Within r2SCAN+U, monoclinic Mn4AsF5 (C2) is found to have a theoretical energy band gap of 2.08 eV.
cubic thallium chloride (Fm-3m) was studied in AFQMC on cohesion (with the RPA's size correction), where its E_coh (AFQMC) equals 3.02 eV per atom and its ratio of the correlation contribution to the total cohesive energy equals 38 %. Experimentally, TlCl (Pm-3m) has a cohesive energy of 508 kJ/mol, or 2.63 eV per atom (heats of formation).